## PrVO3 (P21/c)
r2SCAN+U results
second-order elastic constant C46: -4.2 GPa

## HO₂Yb (P2₁/m)
DFT (r2SCAN) results
second-order elastic constant C11: 208 GPa
second-order elastic constant C12: 83.4 GPa
second-order elastic constant C13: 92.7 GPa
second-order elastic constant C22: 204 GPa
second-order elastic constant C23: 60.6 GPa
second-order elastic constant C33: 218 GPa